Computed values

At the r2SCAN level, the (120) surface plane of calcium hafnium oxide CaHf4O9 (space group #2) shows an E_vac − E_VBM of 6.76 eV.
At the HSE06 level, Gd3O(CO3)3(OH) (space group #146) shows an E_form of -2.37 eV per atom.
At the r²SCAN+U level, the (101) surface of BaNdFeO4 (space group Pnma) shows a surface energy per unit area of 1.21 J/m^2.
According to r²SCAN+rVV10, Pt4AlTe4Br3 (space group #164) has a mass density of 7.08 g/cm3, an atomisation energy per atom of 4.13 eV per atom and a total density of states (TDOS) at E_F of 0.436 per eV per atom.
At the r2SCAN level, Na3Ga(PO4)2 (space group #2) shows a theoretical band gap of 5.04 eV.
At the r²SCAN+U level, the (100) surface of Ni4Ta7VO24 (space group P1) shows a surface energy per unit area of 1.17 J/m^2.
At the HSE06 level, the magnesium cadmium tin telluride Mg4Cd10SnTe16 (space group #8) shows a theoretical band gap of 1.19 eV.
According to r2SCAN, the scandium indium telluride ScInTe3 (space group #62) has a theoretical band gap of 1.19 eV.
According to r2SCAN, Fe2Pt3Al intermetallic (space group #164) has a magnetic moment of 0.00 Bohr magnetons per atom.
At the optB86b-vdW level, the sodium lithium magnesium telluride NaLi5MgTe4 (space group #11) shows a volume per atom of 25.2 Å³ per atom.
According to r2SCAN, alpha-NaVO3 has a mass density of 2.92 g/cm3, an energy relative to competing phases of -45 meV/atom and an atomisation energy per atom of 5.36 eV per atom. In experiments on it, the density is 2.91 g/cm³ (α, monoclinic, single crystal, directly measured).
According to derived from the study of a defect (r²SCAN, against HSE06's band edges), and from the study of self-trapping (r²SCAN, with the carrier's self-interaction removed), H_i in tetragonal LaVO4 has an energy change on substituting a proton for a hole of -1.77 eV.
According to r2SCAN, Sr2CuVO6 (space group Fm-3m) has a mass density of 5.65 g/cm3, an energy relative to competing phases of 143 meV/atom and an atomisation energy per atom of 5.32 eV per atom.
According to r2SCAN, the (110) surface of MgGaAlO4 (space group Imma) has a surface energy per unit area of 1.65 J/m^2.
According to r²SCAN+U, the sodium copper fluoride Na3CuF6 (space group #206) (remark: the magnetic order is undecided) has a magnetic moment of 0.10 Bohr magnetons per atom.
According to r2SCAN, Na2BeSiSe4 (space group I-4) has a magnetic moment of 0.00 Bohr magnetons per atom.